Computed values

GGA-PBEsol predicts that a neutral manganese antisite on the thallium site in Tl₂CdMnF₆ (thallium cadmium manganese fluoride) (Fm3̄m) (30-atom simulation cell) has a net spin moment of the cell of 19 μB and a largest spin moment on one atom of 4.479 μB.

DFT-LDA predicts that a freestanding sheet of GeILa (P3̄m1) (number of layers: 2) (remark: doubtful) has a work function of 4.42 eV.

HSE gives boron on the silicon site in HP-clinoenstatite MgO₃Si (1 of 8 replaced) a computed widest gap near the Fermi level of 4.289 eV, a computed gap between filled and empty levels of 2.446 eV, a net spin moment of the cell of 1 μB and a largest spin moment on one atom of 0.678 μB. In the lab, undoped MgO3Si (enstatite, Pbca) shows a band gap of 8.8 eV (300 K, normal-incidence specular reflectance).

DSH predicts that potassium on the barium site in BaLa₂S₄ (barium lanthanum sulfide) (I4̄2d) (1 of 4 replaced) (remark: doubtful: a hybrid seldom loses a moment, so this one has probably kept a false state from its start) has a computed gap between filled and empty levels of 0.000 eV, a net spin moment of the cell of 0.000 μB and a largest spin moment on one atom of 0.056 μB.

HSE gives the neutral aluminum self-interstitial in TlMnAlF₆ (thallium manganese aluminum fluoride) (P312) (27-atom simulation cell) a largest shift of a host atom of 1.711 Å.

DFT-LDA predicts that MgPt5Zn4 (P4/mmm) has a density of states within about 0.2 eV of the Fermi level of 0.213 states/eV per atom.

r²SCAN gives BaCoO₈S₂ (C2/m) (remark: doubtful: two programs disagree under PBEsol) a computed band gap of 1.58 eV.

BEEF-vdW predicts that the (100) ordered Mg₀.₂Hg₀.₈Se surface (I4̄m2) (thickness t = 6.5 Å) has a computed band gap of 0.68 eV.